Compound	Space group	System	Theory	Remark	net spin magnetization summed over all In sites [electrons]	net spin magnetization summed over all O sites [electrons]	net spin magnetization summed over all Zr sites [electrons]
bixbyite indium sesquioxide	Ia-3	pair made of an In vacancy and a Zr-for-In substitution, charge -1, spin 1/2, on the In site with 6 O at a mean 2.18 Å and the In site with 6 O at a mean 2.19 Å, about C1 symmetry	r²SCAN on HSE06 geometries	this charge is never the stable one	-0.02	1.02	0.00